DFT results

The cobalt–vacancy pair (Co_{Ta}–V_{Ta}) in α-tantalum metal (in the lowest form on its migration path) was studied in DFT (r2SCAN) (remark: the same calculation in PBEsol missed its lab check), where its relaxation volume equals -15.8 Å^3.